DFT results

Formula; Space group; Case; Method; Result
Cu4Si; I4/m; -; DFT-r2SCAN; density of states within about 0.2 eV of the Fermi level 0.245 states/eV per atom
YPt2Ag3; Imm2; -; MS1; density of states within about 0.2 eV of the Fermi level 0.281 states/eV per atom
Hf2PdAl3; R-3m; -; M06-SX; density of states within about 0.2 eV of the Fermi level 0.424 states/eV per atom
GeSi8C; R3m; (10-10)-plane biaxial strain: +1.5%, cell clamped out of plane; DFT-PBEsol; "density of states within about 0.2 eV of the Fermi level 0.088 states/eV per atom; energy relative to the unstrained cell 6.066 meV/atom; mean in-plane stress, positive in tension 3.444 GPa"
Zr4NiPd; I422; -; DFT-r2SCAN; density of states within about 0.2 eV of the Fermi level 1.019 states/eV per atom
LaCoIn5; P4/mmm; -; optB86b-vdW; density of states within about 0.2 eV of the Fermi level 0.429 states/eV per atom
Ge5Si2C; Cmm2; under 16 GPa pressure; DFT-r2SCAN; density of states within about 0.2 eV of the Fermi level 0.032 states/eV per atom
scandium monogermanide (ScGe); Cmcm; +1.5% shear deformation between [001] and [100]; BLYP; "density of states within about 0.2 eV of the Fermi level 0.567 states/eV per atom; mean Fermi velocity 4.015 10⁵ m/s; energy relative to the unstrained cell 1.117 meV/atom; shear stress 1.184 GPa"
ordered MgGe0.5Sn0.5; I4/mmm; -; DFT-r2SCAN; "density of states within about 0.2 eV of the Fermi level 0.356 states/eV per atom; mean Fermi velocity 12.10 10⁵ m/s; Drude plasma energy (mean over directions) 9.428 eV; Drude plasma energy (in the basal plane) 10.24 eV; resistivity times mean free path, ρλ (mean over directions) 8.015 10⁻¹⁶ Ω m²; resistivity times mean free path, ρλ (in the basal plane) 7.082 10⁻¹⁶ Ω m²"
ZrOsGa; P-62m; -; DFT-r2SCAN; density of states within about 0.2 eV of the Fermi level 0.236 states/eV per atom
ZrTe4; P4/mcc; -; DFT-PBEsol; "density of states within about 0.2 eV of the Fermi level 0.312 states/eV per atom; shear modulus (Hill average) 24.15 GPa; Young's modulus (Hill average) 57.48 GPa; elastic constant C11 80.28 GPa; elastic constant C12 15.69 GPa; elastic constant C13 11.73 GPa"
Mo4ZnGeC2; P-6m2; -; rSCAN; density of states within about 0.2 eV of the Fermi level 0.463 states/eV per atom
WPtCd; P4/nmm; -; WC; density of states within about 0.2 eV of the Fermi level 0.436 states/eV per atom
BaNiSn3; I4mm; -; AM05; density of states within about 0.2 eV of the Fermi level 0.367 states/eV per atom
Zr2Pd2Ag2InAl; P-4m2; -; DFT-r2SCAN; density of states within about 0.2 eV of the Fermi level 0.392 states/eV per atom
C40 tantalum disilicide; P6_422; -; OFR2; density of states within about 0.2 eV of the Fermi level 0.325 states/eV per atom
HfTi2In; Pmmm; -; AM05; "density of states within about 0.2 eV of the Fermi level 1.320 states/eV per atom; mean Fermi velocity 2.212 10⁵ m/s"
WTi4C5; I4/m; -; DFT (LDA); density of states within about 0.2 eV of the Fermi level 0.286 states/eV per atom
HfZr2Pt3Zn3; Amm2; -; DFT-r2SCAN; density of states within about 0.2 eV of the Fermi level 0.563 states/eV per atom
Cu3In; I4/mmm; in the unit cell of Cu3Al; DFT (LDA); "density of states within about 0.2 eV of the Fermi level 0.275 states/eV per atom; mean Fermi velocity 11.77 10⁵ m/s"
CuNiSn4; P4/mmm; -; DFT-PBEsol; "density of states within about 0.2 eV of the Fermi level 0.362 states/eV per atom; Drude plasma energy (mean over directions) 6.452 eV; Drude plasma energy (in the basal plane) 6.209 eV; Drude plasma energy (along c) 6.912 eV; resistivity times mean free path, ρλ (mean over directions) 11.38 10⁻¹⁶ Ω m²; resistivity times mean free path, ρλ (in the basal plane) 12.04 10⁻¹⁶ Ω m²"
La2Cu2GeAl; P-6m2; in the unit cell of La2Cu2GeSn; SG4; density of states within about 0.2 eV of the Fermi level 0.908 states/eV per atom
LaScNi2Sn2; P-3m1; -; DFT-PBEsol; "density of states within about 0.2 eV of the Fermi level 0.490 states/eV per atom; shear modulus (Hill average) 48.18 GPa; Young's modulus (Hill average) 123.8 GPa; elastic constant C11 182.9 GPa; elastic constant C12 89.60 GPa; elastic constant C13 50.84 GPa"
NbWMo4; Cmmm; -; optB88-vdW; density of states within about 0.2 eV of the Fermi level 0.540 states/eV per atom